When nickel on the Al sublattice at the Σ5 (310)[001] symmetric tilt grain boundary in L1₂-ordered Al3Sc (solute coverage 0.95 atoms/nm²) is calculated with DFT (r2SCAN) (remark: not checked against measurements), the segregation energy relative to the equivalent site in bulk Al3Sc (negative if bound), most stable site is -1.19 eV.